amorphous SiO2, one CO2 molecule, at one cell's lowest site, centred 3.09 Å from the nearest atom of the undisturbed glass, closest contact C to O 3.06 Å by rev-vdW-DF2 on r2SCAN+rVV10 geometries (remark: not checked against measurements; a learned potential made the glass) → incorporation energy relative to the isolated gas species (negative if bound) -0.43 eV
Au (Fm-3m), interstitial H, most stable site, H taken from H2 gas by PBEsol on rescaled r2SCAN geometries → dissolution energy neglecting zero-point vibrations 0.71 eV, E$_{sol}$ incl. r2SCAN ZPE 0.71 eV
excess Pb atom in non-crystalline Al$_{2}$O$_{3}$, charge state +2, E$_{F}$ at midgap, averaged over the lowest-energy site of each cell by r2SCAN+rVV10 on r2SCAN geometries (remark: not checked against measurements; a learned potential made the glass; the glass settled further in some cells) → E$_{sol}$ vs. bulk Pb 1.61 eV, solution energy referenced to the isolated Pb atom -1.49 eV
Ti$_{2}$N (P4$_{2}$/mnm), ruthenium substitutional on titanium by optB86b-vdW on r2SCAN geometries (remark: not checked against measurements) → solution energy of Ru relative to bulk Ru and bulk Ti 1.91 eV